Calculated properties

cubic Cs4Au3Sn (space group I-43m)
functional: HSE06
theoretical band gap: 1.3 eV

monoclinic HfInBiSe (space group P2)
functional: r2SCAN+rVV10
theoretical band gap: 0.0 eV

orthorhombic Mg2VO3 (space group Pmma)
functional: r2SCAN+U
theoretical band gap: 2.6 eV

Ti2VO4 (space group P1)
functional: r2SCAN+U
theoretical band gap: 0.8 eV